DFT results

formula & symmetry & case & theory & result & expt. \\
\hline
CdTa$_{2}$N$_{3}$ (0001) & P6$_{3}$/mcm, No. 193 & - & r²SCAN & surface formation energy 0.8 J m⁻² & - \\
PbZrO3 & R-3 & - & HSE06+D3 & enthalpy of formation -2.5 eV atom⁻¹ & - \\
MgZr$_{3}$ (321) & Pm$\bar{3}$n, No. 223 & - & r²SCAN & surface formation energy 1.6 J m⁻² & - \\
Al$_{2}$BiAs & I$\bar{4}$2d, No. 122 & - & Boltzmann equation in r2SCAN+rVV10 & off-diagonal share of the lattice thermal conductivity at 300 K from r2SCAN Boltzmann transport 0.51 %; lattice thermal conductivity anisotropy ratio κ$_{max}$/κ$_{min}$ at 300 K (BTE, r2SCAN) 1.18; lowest principal lattice thermal conductivity at 300 K from the phonon Boltzmann equation with r2SCAN force constants 17.16 W/(m K); r2SCAN BTE mode-averaged phonon linewidth normalized by frequency at 300 K 0.36 %; directionally averaged lattice thermal conductivity κ$_{L}$ at 300 K from the r2SCAN phonon BTE 19.25 W/(m K) & - \\
ottemannite tin sesquisulfide & Pnma, No. 62 & - & a calculation of effective masses (r2SCAN on HSE06+D3's structure, without spin-orbit coupling) & splitting between the spin-up and spin-down valence band maxima 0.00 eV & - \\
AgCd2GaS4 & Pmn21 & - & r2SCAN+rVV10 with the gap of HSE06, with independent particles & maximum principal index of refraction at λ = 1550 nm 2.37 & - \\
MgSn$_{2}$O$_{5}$ & Cmcm, No. 63 & - & r2SCAN+rVV10 & modulus of elasticity in shear 66 GPa; Young modulus 174 GPa & - \\
SnS2 & Fd-3m & - & r²SCAN & B$_{0}$ 45 GPa & SnS2 (berndtite, P-3m1): bulk modulus = 29 GPa (single crystal, isothermal, linear P-V fit to 5 GPa, static compression) \\
MgNi4O8 & R-3m & - & Meep, on r2SCAN+U with the gap of HSE06 & WGP extinction ratio at 365 nm 14.7 dB; transmittance of the wire-grid polariser at a wavelength of 365 nm 75 % & - \\
ZnGeAsP & Cc, No. 9 & - & G0W0 with spin-orbit coupling & theoretical VBM–CBM gap 1.6 eV & - \\
Sc$_{2}$InN & P6$_{3}$/mmc, No. 194 & - & r²SCAN & density ρ 5.30 g/cm^3; energy relative to competing phases 40 meV/atom; cohesive energy of the solid 5.14 eV atom⁻¹; DOS(E$_{F}$) 0.54 per eV per atom & - \\
B4 magnesium sulfide & - & - & an independent-particle absorption spectrum (r2SCAN+rVV10, shifted to G0W0's gap) & theoretical blueshift of the optical absorption onset from the electronic band gap 0.07 eV & - \\
Ti$_{5}$CN$_{4}$ & C2/m, No. 12 & double counting: following, bands: r2scan, kelvin: 600, wavelength: 5000 & r2SCAN+DMFT at 600 K with no U on the anions & paramagnetic gap from the DMFT optics calculation 0.0 eV; R(5000 nm) from DMFT 94 %; optical absorption coefficient α at λ = 5000 nm (DMFT) 55.2 per μm; DMFT optical spectral weight below 0.5 eV relative to band theory 95 %; DMFT solar absorptance of a flat surface 36 %; T$_{vis}$ of a 10 nm metal film from DMFT 68 % & - \\
CuGe$_{2}$As$_{3}$ & Cc, No. 9 & - & GGA-PBEsol & theoretical VBM–CBM gap 0.0 eV & - \\
BiIrO$_{4}$ & C2/c, No. 15 & - & r²SCAN & enthalpy of formation -1.0 eV atom⁻¹ & - \\
Cu2Ga2Te3S & Fmm2 & - & r2SCAN+rVV10 & magnetic moment 0.0 μB/atom & - \\